## Ga2AlP3 (P3m1), uniaxial strain ε = +2% along [0001]
DFT (LDA) results
strain energy: 3.838 meV/atom
uniaxial stress (tension positive): 3.129 GPa

## hexagonal Ge2Sb2Te5 (P-3m1), -2.4% biaxial strain in the (0001) plane, other dimensions held
rVV10 results
strain energy: 11.84 meV/atom
average in-plane stress (tensile positive): -2.636 GPa

## CsRbGe2Cl6 (Pm), uniaxial strain ε = +1.6% along [100]
DFT-PBEsol results
strain energy: 0.130 meV/atom
uniaxial stress (tension positive): 0.234 GPa

## Sc7InN8 (R-3m), applied [0001]–[1-100] shear of +3.38%
PET-OMat-S (machine-learned potential) results
strain energy: 4.820 meV/atom
tangential stress: 3.928 GPa